Calculated properties

## Ti5V7 (P-3m1), point defect Zr_Ti (next to 6 V), 1 in 15
HSE06 results
DOS within ~0.4 eV of EF: 1.288 states/eV per atom